At the DFT-r2SCAN level, Bi4Si3O12 (I-43d, No. 220) shows a magnetic moment of 0.0 μ_B/atom.
At the r²SCAN+rVV10 level, SnMgLi2Se4 (I-4, No. 82) shows a magnetic moment of 0.0 μ_B/atom.